First-principles data

According to HSE06 hybrid DFT, S_O in c-indium oxide (charge +1, spin 1/2, about C1 symmetry, nucleus: In with 5 O at 2.08 to 2.34 Å and 1 S at 2.36 Å, 2.36 Å from the atom with the most spin) (remark: this charge is never the stable one) has a quadrupole coupling eQVzz/h of ¹¹⁵In of -208 MHz, a field-gradient asymmetry η of 0.80, a net spin on the atom (in its Voronoi cell) of -0.002 electrons, a net s spin on the atom (in its PAW sphere) of -0.002 electrons, a net p spin on the atom (in its PAW sphere) of -0.002 electrons and a net d spin on the atom (in its PAW sphere) of 0.002 electrons.

At the r2SCAN on HSE06 geometries level, Li on Zn's site next to a vacancy of O in InGaZnO4 (P2/m) (Ga and Zn ordered in rows, charge 0, spin 1/2, on the O site with 3 In and 1 Zn at a mean 2.12 Å, about Cs symmetry, nucleus: In with 6 O at 2.14 to 2.21 Å, 5.79 Å from the atom with the most spin) (remark: this charge is never the stable one) shows a quadrupole coupling eQVzz/h of ¹¹⁵In of 144 MHz and a net spin on the atom (in its Voronoi cell) of 0.002 electrons.